Computed values

| compound | system | method | remark | reaction energy ΔE_r (E_FS − E_IS) [eV] |
|---|---|---|---|---|
| an O vacancy near the interface of SiO2 on Si(001) | 0.0 Å into the Si from interface 1, total charge 0, reaction: Si-Si + H2 → Si-H + H-Si | hybrid DFT (HSE06) | one path at one site in one model; the reactants have a lower arrangement; the products have a lower arrangement; not checked against measurements | -0.14 |
| O vacancy near the interface of m-HfO2(001) on a-SiO2 | 2.5 Å into the monoclinic HfO2 from interface 1, total charge 0, reaction: among the atoms of the O vacancy + H2, a step that breaks Hf-H and forms Hf-H and Hf-H | r2SCAN+rVV10 | one path at one site in one model; the start was held apart, and is no minimum; the path dips below its end; the products have a lower arrangement; not checked against measurements | -0.96 |